Computed values

[r2SCAN + T-matrix and Boltzmann transport] wurtzite gallium nitride, nitrogen-site silicon, charge q = 0, spin moment 1 μB, n_def = 1×10²⁰ cm⁻³, orientationally averaged (remark: this method missed its lab check; leaves out scattering by the defect's spin or reorientation; the change in the bonds probably reaches beyond the atoms calculated): κL (300 K, defect mass perturbation only) = 234 W/m-K, phonon thermal conductivity at 300 K with defect-induced force-constant changes but no mass difference = 78.3 W/m-K
[PBEsol (partly with r2SCAN force constants) + T-matrix and Boltzmann transport] 4H-silicon carbide, nitrogen interstitial, 4H phase, 1 × 10^20 cm^-3 of defects with charge -1, ignoring scattering by free carriers, mean over crystal directions (remark: the same calculation in r2SCAN missed its lab check on dopants that give free carriers; the defect's scattering is probably a little low; from a small supercell, whose images affect the defect strongly): phonon thermal conductivity at 300 K including only the defect's force-constant perturbation and not its mass = 166 W/m-K
[PBEsol (partly with r2SCAN force constants) + T-matrix and Boltzmann transport] ZnInGaO4 (R3m), Sb on In's site, ordered model, charge +2, no free-carrier scattering, 1e20 defects/cm³ (remark: the same calculation in r2SCAN missed its lab check on dopants that give free carriers; the defect's scattering is probably a little low; the real, disordered material conducts heat much less well): phonon thermal conductivity parallel to the c-axis at T = 300 K = 15.5 W/m-K
[HSE06 (partly with r2SCAN force constants) + T-matrix and Boltzmann transport] rutile tin dioxide, oxygen-site arsenic, orientationally averaged, +3 charge state, As displaced on relaxation into an interstitial–vacancy-like pair, without phonon–carrier scattering (remark: the same calculation in r2SCAN missed its lab check on dopants that give free carriers; the defect's scattering is probably a little low): κL at 300 K with 1 × 10¹⁷ defects/cm³ = 47.6 W/m-K, κph (T = 300 K, n_def = 1 × 10¹⁸ cm⁻³) = 46.8 W/m-K, κ_lat(300 K) at a defect concentration of 1×10¹⁹ cm⁻³ = 40.4 W/m-K, phonon thermal conductivity at 300 K and a defect density of 1 × 10²⁰ cm⁻³ = 22.0 W/m-K, lattice thermal conductivity (LTC) with 1 × 10^21 defects/cm^3 at T = 300 K = 7.89 W/m-K
[HSE06 (partly with r2SCAN force constants) + T-matrix and Boltzmann transport] zinc-blende ZnSe (F-43m), C on Se's site, charge -2, no free-carrier scattering, 1e20 defects/cm³ (remark: the same calculation in r2SCAN missed its lab check on dopants that give free carriers): κL (300 K, defect mass perturbation only) = 15.9 W/m-K
[PBEsol (partly with r2SCAN force constants) + T-matrix and Boltzmann transport] zincblende GeSi, germanium-site cobalt, ordered structure, neutral charge state with 1 unpaired electron, defect concentration 1×10²⁰ cm⁻³ (remark: the same calculation in r2SCAN missed its lab check; leaves out scattering by the defect's spin or reorientation; rough, as its electronic state depends on the k-points; the real, disordered material conducts heat much less well): lattice thermal conductivity κL at 300 K for a boundary mean free path of 20 nm = 6.91 W/m-K, lattice thermal conductivity κL at 300 K for a boundary mean free path of 100 nm = 13.0 W/m-K, lattice thermal conductivity κL at 300 K for a boundary mean free path of 1000 nm = 19.9 W/m-K
[PBEsol (partly with r2SCAN force constants) + T-matrix and Boltzmann transport] α-alumina, aluminum-site tantalum, charge q = 0, 2S = 2, n_def = 1×10²⁰ cm⁻³ (remark: the same calculation in r2SCAN missed its lab check; leaves out scattering by the defect's spin or reorientation; may not be converged in the phonon mesh; sensitive to a small gap between the defect's levels): lattice thermal conductivity perpendicular to the c axis at 300 K = 23.0 W/m-K, phonon thermal conductivity parallel to the c-axis at T = 300 K = 22.9 W/m-K
[r2SCAN + T-matrix and Boltzmann transport] monoclinic gallium oxide, gallium-site nickel, octahedrally coordinated Ga site, q = +1, defect density 1e20 cm⁻³, without phonon-carrier scattering, orientation-averaged (remark: this method missed its lab check on dopants that give free carriers; the change in the bonds probably reaches beyond the atoms calculated): κL (300 K, defect mass perturbation only) = 18.7 W/m-K
[r2SCAN + T-matrix and Boltzmann transport] bixbyite indium oxide (Ia-3, no. 206), oxygen-site silicon, relaxed off-site Si, interstitial–vacancy-like configuration, defect charge +4, excluding scattering by free electrons and holes (remark: this method missed its lab check on dopants that give free carriers; the defect's scattering is probably a little low; rough, as it's largely extrapolated to long waves): lattice thermal conductivity (LTC) with 1 × 10^21 defects/cm^3 at T = 300 K = 2.92 W/m-K
[HSE06 (partly with r2SCAN force constants) + T-matrix and Boltzmann transport] β-silicon nitride, nitrogen-site phosphorus, N site (Wyckoff 6h), charge state -2, off-centre P, phonon scattering by free carriers excluded, 1×10²⁰ defects cm⁻³, averaged over directions (remark: the same calculation in r2SCAN missed its lab check on dopants that give free carriers; the defect's scattering is probably a little low; this method makes the pure crystal's conductivity far too high): phonon thermal conductivity at 300 K with defect-induced force-constant changes but no mass difference = 90.3 W/m-K
[r2SCAN + T-matrix and Boltzmann transport] zincblende gallium arsenide (F-43m, no. 216), phosphorus interstitial, 1×10²⁰ cm⁻³ of defects in the -1 charge state, neglecting phonon-carrier scattering (remark: this method missed its lab check on dopants that give free carriers; the defect's scattering is probably a little low): phonon thermal conductivity at 300 K including only the defect's force-constant perturbation and not its mass = 18.9 W/m-K
[r2SCAN + T-matrix and Boltzmann transport] C (Fd-3m), Ca on C's site, charge +2, 2 unpaired electrons, no free-carrier scattering (remark: this method missed its lab check on dopants that give free carriers; leaves out scattering by the defect's spin or reorientation; may not be converged in the phonon mesh; rough, as it's largely extrapolated to long waves; rough, as its spin state depends on the k-points): lattice thermal conductivity (LTC) with 1 × 10^21 defects/cm^3 at T = 300 K = 112 W/m-K